| Crystal | Symmetry | System | Theory | Remark | Result |
|---|---|---|---|---|---|
| Re2SSeTe2 | R3m | - | LDA | doubtful: it relaxed to a cell whose proportions differ from the given one's by over 8% | density of electronic states g(E) within roughly 0.2 eV on either side of the Fermi level 0.729 states/eV per atom; maximum site-projected spin moment 0.000 μB |
| HfRh5 | Cmmm | under biaxial strain of +1% in the (001) plane | v2-sregTM | - | density of electronic states g(E) within roughly 0.2 eV on either side of the Fermi level 1.150 states/eV per atom |
| PdNb2S6 | C2/m | [010] axis strained uniaxially by -2% | r²SCAN+D3(BJ) | - | calculated VBM–CBM gap 0.00 eV |
| Y7Ni2TeSe | Imm2 | +1% uniaxial strain along [001] | r²SCAN | - | lattice parameter a 3.848 angstrom; b 15.33 angstrom; unit cell dimension c 9.605 angstrom; calculated density 5.546 g/cc; average distance from each atom to its closest neighbor 2.899 angstrom; minimum distance from Se to its nearest neighbors 3.014 angstrom |